HISS predicts that AgInBi (space group Immm) has a calculated E$_{gap}$ of 0.00 eV.

DFT-HSE06 predicts that a (100)-oriented surface of Ag$_2$BBaSe$_4$ (space group I$\bar{4}$2m, #121) (thickness t = 13.6 Å) has a calculated E$_{gap}$ of 0.00 eV.

HISS+SOC predicts that CPb$_2$Sc$_4$ (space group I4/mmm, #139) has a calculated E$_{gap}$ of 0.00 eV.

GW (G0W0 from PBEsol) predicts that the (010) surface of In2GaP2Sb (space group Cm) (8.4 Å film) has a calculated E$_{gap}$ of 1.81 eV.